{"formula": "the reaction Ru(hfac)2* → Ru(hfac)* + hfac* on Ru(0001)", "case": "hfac: hexafluoroacetylacetonate", "xc": "r²SCAN+rVV10//rev-vdW-DF2", "remark": "this method puts whole depositions too far uphill", "reaction energy (each species adsorbed separately) [eV]": 0.41}
{"formula": "Ge(111), with one H on each top Ge atom", "case": "reaction Ge-H* + Hf(NMe2)4 → Ge-Hf(NMe2)3* + HNMe2 (ligand exchange on a hydrogen-ended surface), 1.25 nm² slab cell", "xc": "transition-state theory on ωB97M-V//r²SCAN+rVV10", "remark": "not checked against measurements", "log10 of the rate constant of crossing the barrier in s⁻¹ (from the adsorbed state, 100 °C)": 3.9, "log10 of the rate constant of crossing the barrier in s⁻¹ (from the adsorbed state, 200 °C)": 5.7, "log10 of the rate constant of crossing the barrier in s⁻¹ (from the adsorbed state, 300 °C)": 6.8, "log10 of the rate constant of crossing the barrier in s⁻¹ (from the adsorbed state, 400 °C)": 7.6}
{"formula": "otherwise clean Si0.5Ge0.5(001)-2×1, strained to the lattice of Si (−2.0%)", "case": "reaction BH2* → BH* + H* (decomposition of an adsorbed fragment; the group's H moves to a surface Si atom that is three or more bonds from its site, and its B atom bonds to a surface Si atom that is two bonds from its site) at the two atoms of one dimer (Si-BH2 and Si-H), 2.36 nm² cell", "xc": "RPBE//r²SCAN+rVV10", "remark": "r2SCAN+rVV10 missed its lab check on barriers; a state with two lone dangling bonds may have a lower, spin-polarized form; one random arrangement of the alloy; the surface rearranged as it relaxed", "activation barrier [eV]": 2.15, "reverse barrier [eV]": 2.13}
{"formula": "an isolated pair of neutral Cs and Pt atoms", "case": "lowest electronic state found, classical scattering by the repulsive part of the potential, by centre-of-mass energy", "xc": "scalar-relativistic MP2", "remark": "not checked against measurements; less sure, as one determinant describes the pair poorly", "momentum-transfer cross section (at 1000 eV) [Å²]": 2.29, "momentum-transfer cross section (at 3000 eV) [Å²]": 1.28}
{"formula": "La2NiGa10", "sg": "I4/mmm", "case": "structure optimized with r2SCAN", "xc": "PBEsol + Boltzmann transport with a constant relaxation time", "remark": "the same calculation in r2SCAN missed its lab check on Hall coefficients for a constant mean free path; a component's sign depends on the scattering that is assumed; so anisotropic that a polycrystal's value can lie far from the mean", "ordinary weak-field Hall coefficient at 295 K (negative if electron-like) (field along a) [×10⁻¹⁰ m³/C]": 8.35, "ordinary weak-field Hall coefficient at 295 K (negative if electron-like) (field along c) [×10⁻¹⁰ m³/C]": 4.00, "ordinary weak-field Hall coefficient at 295 K (negative if electron-like) (averaged over directions) [×10⁻¹⁰ m³/C]": 6.90}
{"formula": "hexagonal La2O3(0001) surface with a hydroxyl density of 10.0 OH/nm²", "case": "inhibitor layer of butanethiol (bound by BuSH + OH* → C4H9S* + H2O), lateral cell area: 1.20 nm²", "xc": "ωB97M-V//r²SCAN+rVV10", "remark": "r2SCAN+rVV10 missed its lab check on layers' densities and losses; the slab has a lower form", "reaction energy per added molecule (from 0 to 0.8 per nm²) [eV]": -0.54, "reaction energy per added molecule (from 0.8 to 1.7 per nm²) [eV]": -0.33, "reaction energy per added molecule (from 1.7 to 2.5 per nm²) [eV]": -0.23, "reaction energy per added molecule (from 2.5 to 3.3 per nm²) [eV]": -0.25, "reaction energy per added molecule (from 3.3 to 4.2 per nm²) [eV]": -0.05, "reaction energy per added molecule (from 4.2 to 5 per nm²) [eV]": 0.05}
{"formula": "HfCl4 adsorbed on bare GaAs(110)", "case": "coverage 0.74 per nm², intact", "xc": "rev-vdW-DF2//r²SCAN+rVV10", "remark": "the same calculation in r2SCAN+rVV10 missed its lab check", "adsorption energy (negative if bound) [eV]": -0.88}
{"formula": "clean Si(001)-(2×1) under +3.0% biaxial strain", "case": "reaction Si2H6(g) → Si2H5* + H* (dissociative adsorption) at the two atoms of one dimer (bare Si and bare Si), 2.51 nm² slab cell", "xc": "RPBE//r²SCAN+rVV10", "remark": "r2SCAN+rVV10 missed its lab check on barriers", "activation barrier (from the adsorbed state) [eV]": 0.00, "transition-state energy (relative to the separated reactants) [eV]": 0.14, "reverse barrier [eV]": 1.85, "overall barrier (largest rise from any state to a later one) [eV]": 0.14}